tetragonal Ca4VO5 [I4/m], temperature: 300, mass of: V, mass: 184.0
functional: Boltzmann equation in r2SCAN+U, with V's mass set to 184
remark: without scattering by spins
mean lattice thermal conductivity at 300 K by the Boltzmann equation in r2SCAN+U, with one element's mass changed: 10.35 W/(m K)
lattice thermal conductivity in its best direction at 300 K by the Boltzmann equation in r2SCAN+U, with one element's mass changed: 10.98 W/(m K)
lattice thermal conductivity in its worst direction at 300 K by the Boltzmann equation in r2SCAN+U, with one element's mass changed: 10.04 W/(m K)
ratio of the best direction's lattice thermal conductivity to the worst's at 300 K by the Boltzmann equation in r2SCAN+U, with one element's mass changed: 1.09
mean lattice thermal conductivity with one isotope of each element at 300 K by the Boltzmann equation in r2SCAN+U, with one element's mass changed: 10.44 W/(m K)
lattice thermal conductivity along a at 300 K by the Boltzmann equation in r2SCAN+U, with one element's mass changed: 10.04 W/(m K)